{"compound": "lithium hydroxide", "space_group": "#129", "system": "neutral oxygen vacancy defect, calculated in a cell of 24 atoms", "method": "HSE06+D3", "mean outward shift of the defect site's first shell of neighbours [Å]": -1.026, "largest shift of a host atom [Å]": 1.026}
{"compound": "(11-20) RbNbCl6 surface", "space_group": "#148", "system": "film 9.4 angstroms in thickness", "method": "r2SCAN meta-GGA", "electron affinity [eV]": 5.19}
{"compound": "NbRh2Al", "system": "(110) film, about 8 Å thick, with Ga for the outermost Al", "method": "DFT (PBEsol)", "work function [eV]": 4.56}
{"compound": "Au3NbTe4", "space_group": "#215", "system": "cadmium incorporated on the gold sublattice, 1 out of 12", "method": "r2SCAN meta-GGA", "substitution energy [eV]": 0.50}
{"compound": "Sc3SbSe2", "space_group": "#15", "method": "r2SCAN+SOC", "density of states within about 0.4 eV of the Fermi level [states/eV per atom]": 0.555}
{"compound": "SnGe11", "space_group": "#146", "system": "antimony incorporated on the tin sublattice, 1 out of 4", "method": "HSE06 hybrid DFT", "remark": "doubtful", "substitution energy [eV]": 0.65}
{"compound": "(0001) hexagonal UPt3 surface", "system": "film 9.9 angstroms in thickness", "method": "DFT (PBEsol)", "work function [eV]": 4.44}
{"compound": "molybdenum dioxydichloride", "space_group": "#9", "system": "neutral chlorine vacancy defect (site 2 of 2), calculated in a cell of 30 atoms", "method": "rVV10", "net spin moment of the cell [μB]": 1}
{"compound": "(100) CaPt2Ga2 surface", "space_group": "#129", "system": "film 8.2 angstroms in thickness", "method": "DFT-LDA", "density of states within about 0.2 eV of the Fermi level [states/eV per atom]": 0.464}
{"compound": "Y8TeSeS6", "space_group": "Immm", "method": "r2SCAN meta-GGA", "density [g/cm³]": 5.104, "mean distance to the nearest neighbour [Å]": 2.732, "lattice constant a [Å]": 7.951, "lattice constant b [Å]": 8.036, "lattice constant c [Å]": 11.30, "mean distance from Se to its 6 nearest neighbours [Å]": 2.913}
{"compound": "Ga3NAsSb", "space_group": "Imm2", "system": "(010) surface, 3.9 Å film", "method": "DFT (PBEsol)", "surface energy [J/m2]": 0.38}
{"compound": "Sr2Au2Sn", "space_group": "C2/m", "method": "r2SCAN meta-GGA", "lattice constant a [Å]": 7.955, "lattice constant b [Å]": 9.124, "lattice constant c [Å]": 4.689, "density [g/cm³]": 8.319, "mean distance to the nearest neighbour [Å]": 3.013, "mean distance from Sr to its 15 nearest neighbours [Å]": 3.618}
{"compound": "Sr2Zn6Sn3", "space_group": "P31m", "system": "neutral Sn vacancy, 33-atom cell, from the pure elements", "method": "PET-OMat-S (machine-learned potential)", "formation energy [eV]": 1.05}
{"compound": "NiAuSn8Sb10", "space_group": "Cmmm", "method": "PET-OMat-S (machine-learned potential)", "formation energy [eV/atom]": 0.03}
{"compound": "AgCu2I4", "space_group": "#82", "method": "TM", "density of states within about 0.4 eV of the Fermi level [states/eV per atom]": 0.783}
{"compound": "Ti6Ru5Ir", "space_group": "#71", "method": "MACE-MPA-0 (machine-learned potential)", "volume [Å³/atom]": 14.6}
{"compound": "ZrSnSe4", "space_group": "#31", "system": "2D sheet, 3-layer slab", "method": "r2SCAN+D3(BJ)", "work function [eV]": 6.14}
{"compound": "(110) PdNiSb surface", "space_group": "#216", "system": "film 6.2 angstroms in thickness", "method": "HISS", "density of states within about 0.2 eV of the Fermi level [states/eV per atom]": 0.471}
{"compound": "(100) LaAgCuGe2 surface", "space_group": "#119", "system": "film 8.5 angstroms in thickness", "method": "DFT-LDA", "work function [eV]": 3.85}
{"compound": "Li3Tl2Br5", "space_group": "#12", "system": "neutral bromine vacancy defect (site 1 of 3), supercell size: 30 atoms, reference: pure elements", "method": "r2SCAN meta-GGA", "formation energy [eV]": 3.92}
{"compound": "(001) ordered CoSn0.5Ge0.5 surface", "space_group": "#14", "system": "film 5.4 angstroms in thickness", "method": "HISS", "remark": "doubtful", "work function [eV]": 4.47}
{"compound": "(110) SrScCuSeTe2 surface", "space_group": "#63", "system": "film 7.9 angstroms in thickness", "method": "TM", "theoretical band gap [eV]": 1.13}
{"compound": "In3Ga2Al2As7", "space_group": "#119", "method": "PBEsol0", "theoretical widest gap near the Fermi level [eV]": 1.672, "theoretical gap between filled and empty levels [eV]": 1.672}
{"compound": "Li2LaBiSe4", "space_group": "#10", "system": "neutral lithium vacancy defect (site 2 of 2), supercell size: 32 atoms, reference: pure elements", "method": "MACE-MPA-0 (machine-learned potential)", "formation energy [eV]": 2.23}